Calculated properties

Zn3SSeTe in P3m1, under +0.75% of biaxial strain in the (0001) plane (on the ordered crystal's own axes) by PBEsol => computed max. energy gap near EF 0.247 eV, computed electronic gap between occupied and empty levels 0.247 eV
c-boron nitride, neutral point defect B(i), 32-atom cell by PBE => computed max. energy gap near EF 1.408 eV, computed electronic gap between occupied and empty levels 0.000 eV [experiment: undoped BN (zincblende, F-43m): band gap 6.4 eV (300 K, indirect)]
HfZr3O8 (hafnium zirconium oxide) in Amm2 by AM05 => computed max. energy gap near EF 4.064 eV, computed electronic gap between occupied and empty levels 4.064 eV
GeSi4C5 in P3m1, point defect Sb(Ge), 1 in 4 by PBEsol => computed max. energy gap near EF 1.539 eV, computed electronic gap between occupied and empty levels 0.000 eV